Calculated properties

PET-MAD-S 1.6 (machine-learned potential) predicts that Bi3GaHf2 (P-4m2) (-4.5% biaxial strain in the (001) plane, other dimensions held) has a ΔE vs. the undeformed cell of 64.29 meV per atom and a mean in-plane normal stress in the tension-positive convention of -10.96 GPa.
Measurements on O3W (monoclinic, P21/c) find a formation enthalpy of -842.7 kJ/mol, or -2.184 eV/atom (298 K). r²SCAN predicts that O3W (P4/nmm) has a ΔH_f of -2.30 eV/atom.
GGA-PBEsol gives Cd3Mg2SeTe4 (I-4m2) (remark: doubtful) a low-frequency dielectric constant of 10.1.
LMBJ gives Ag2NaSe2Tl (P-3m1) (on the lattice of KNaAg2Se2) a calculated minimum direct band gap of 0.840 eV.
HSE predicts that Ge3Ti2Zn (Amm2) has a ΔH_f of -0.41 eV/atom.
MACE-MPA-0 (machine-learned potential) predicts that GeZn3Zr2 (Pmm2) has a volume of 17.5 Å^3/atom.
HSE gives F3KLi2 (Immm) a min. optical phonon freq. at Γ (imag. as negative) of 125.4 1/cm.
rVV10 predicts that Bi2SSeTe (P21/m) has a ΔH_f of -0.35 eV/atom.
r2SCAN+D4 gives KRbSe4SrZn2 (Cm) a mean high-frequency relative permittivity of 4.447 and a long-wavelength refractive index n_∞ averaged over polarisation directions of 2.109.
GW (G₀W₀@PBE) gives AgKMgTe2 (I-4m2) a calculated bandgap energy of 2.27 eV.
r2SCAN+SOC predicts that Ni2Si2Y (I4/mmm) (+2% biaxial strain in the (110) plane) has a density of states within about 0.2 eV of the Fermi energy of 0.627 states/eV per atom, a ΔE vs. the undeformed cell of 8.663 meV per atom and a mean in-plane normal stress in the tension-positive convention of 4.521 GPa.
HSE predicts that Br5ClHfRb2 (I4mm) has a calculated minimum direct band gap of 4.334 eV.